DFT results

optB88-vdW//rev-vdW-DF2 run on TaBr adsorbate on Al-terminated Al3Ta(110) bearing 2.9 I atoms nm⁻², lateral cell area: 1.4 nm² (remark: the same calculation in rev-vdW-DF2 missed its lab check on clean surfaces; an adsorbed state may be short-lived) finished: formation energy (against Ta(s), HBr(g) and H2(g)) = -0.87 eV, change in adsorption energy from the clean surface (positive if weaker) = -0.50 eV
optB88-vdW//rev-vdW-DF2 run on Cl-transfer step from adsorbed Al(CH3)Cl to the Rh(100) surface, Al(CH3)Cl* → Al(CH3)* + Cl* (remark: the same calculation in rev-vdW-DF2 missed its lab check; the path may rise further; only an estimate, as no saddle converged) finished: activation barrier from the adsorbed reactant = 0.40 eV
ωB97M-V//r²SCAN+rVV10 run on NiCl2(10-14) with one added NiCl2 unit, reaction Ni* + 2 Cl* + HI(g) → NiClI(g) + HCl(g) at the added Ni atom (originally bonded to 4 Cl), 1.44 nm² cell (remark: r2SCAN+rVV10 missed its lab check on which materials etch) finished: overall reaction energy per atom removed = 1.30 eV
r²SCAN+rVV10 run on bilayer of BiTeI (Te-Bi-I from the bottom) on BiTeI (I-Bi-Te from the bottom) midway between AcB CaB and AcB AbC stacking, sites labeled bottom to top, uppercase for anions and lowercase for cations (remark: not checked against measurements) finished: energy relative to AcB CaB stacking = 25.47 meV per unit cell, interlayer spacing between the facing atomic planes = 3.377 Å
r²SCAN+rVV10 on rescaled rev-vdW-DF2 geometries run on substitutional Ta on the Si site 2.8 Å below the Si/Ti-terminated C54-TiSi2(131) surface, unit cell with a < b < c (remark: the same calculation in rev-vdW-DF2 missed its lab check on pure metals) finished: substitution energy (Ta taken from solid Ta, Si returned to solid Si) = 1.19 eV, segregation energy (from the like site 4.6 Å deep, negative if this site is favored) = -0.38 eV
r²SCAN+rVV10 run on α-cristobalite SiO2(101) surface with 4.9 single silanol groups/nm², reaction O-H* + GeCl4 + NMe3 → O-GeCl3* + NMe3·HCl (first ligand exchange), lateral cell size 1.63 nm² finished: length of the new Ge-O bond in the product = 1.73 Å
r²SCAN-D4/SMD//B3LYP-D4 run on Si–N bond rupture upon H3PO4 attack on the silicon nitride model compound Si(NH2)2(OH)-NHSiH3 in aqueous media, with 3 extra explicit water molecules and 1 M etchant, via an associative route (remark: this method missed its lab check; probably overstates the barrier, as another protonated group would leave first; ωB97M-V's Si-N barriers are far below those from measured etch rates) finished: Gibbs energy barrier at 25 °C (largest rise from the reactants or any minimum reached first) = 47.2 kJ/mol
LAK ΔSCF on r²SCAN geometries run on amorphous In-Ga oxide (In:Ga = 1:1), O atom (neighbours Ga at 1.79 Å (which has 4 O), Ga at 1.89 Å (3 O), Ga at 2.00 Å (5 O); 2.77 Å from the defect) at an O vacancy with one H 3.0 Å away (charge +1; as H on metal; the missing O was bonded to 2 In and 2 Ga; the metals nearest to the vacant site are In at 2.2 Å, Ga at 2.4 Å, Ga at 2.4 Å, In at 2.8 Å and Ga at 3.4 Å) (remark: not checked against measurements; a learned potential made the glass; without the cell's charged background, about 0.2 eV higher per unit of positive charge) finished: core-level O 1s binding-energy shift (relative to its element's mean in the defect-free film) = 0.50 eV